{"formula": "ZnSnSbP", "sg": "Cc", "xc": "r2SCAN+rVV10", "modulus of elasticity in shear [GPa]": 34.3, "Young's modulus [GPa]": 86.8, "Poisson coefficient": 0.26, "ρ [g/cm3]": 5.31, "B [GPa]": 61.3, "universal anisotropic index": 0.55}
{"formula": "SrCu₂In₃", "sg": "Cmcm", "xc": "r2SCAN", "real part of the relative permittivity at 633 nm": -1.6, "ε_2 at 633 nm": 30}
{"formula": "RaLuAgS₃", "sg": "C2/m", "xc": "r2SCAN shifted to the HSE06 gap", "long-wavelength refractive index": 2.41, "high-frequency dielectric constant": 5.81, "optical constant n at 589 nm": 2.58, "double refraction at long wavelengths": 0.024, "birefringence at 589 nm": 0.093, "direct optical absorption onset E_onset at 1 μm⁻¹ [eV]": 2.63}
{"formula": "KNa2P3O6N3H3·2H2O", "sg": "P-1", "xc": "r2SCAN", "electron DOS effective mass [mₑ]": 0.52, "effective density of states at the conduction band edge at 300 K [cm^-3]": 9.5e+18, "energy distance from the lowest conduction band to the next [eV]": 1.37, "m_dh* [mₑ]": 21, "effective density of states in the valence band at 300 K [cm^-3]": 2.4e+21, "energy separation between the two highest valence bands [eV]": 0.00}